Formula  Case  Functional  Remark  Log10 of the uptake rate on oxidised TiN over that on HfO2 (150 °C)  Log10 of the uptake rate on oxidised TiN over that on HfO2 (250 °C)  Log10 of the uptake rate on oxidised TiN over that on HfO2 (350 °C)
TiN(111), with a full layer of O in the places of the next N, and H on one O in three versus amorphous HfO2 with 6.7 OH per nm²  initial uptake of tetrakis(dimethylamido)hafnium with no inhibitor, precursor at 10 Pa  transition-state theory on optB88-vdW//r²SCAN+rVV10 (no better than guessing on published processes)  r2SCAN+rVV10 missed its lab check on sticking probabilities; first steps on ideal surfaces, not a film's selectivity; one patch of a glass that a learned potential made; this approach missed its lab check on selectivity; uptake on oxidised TiN may be too high  0.0  0.0  0.0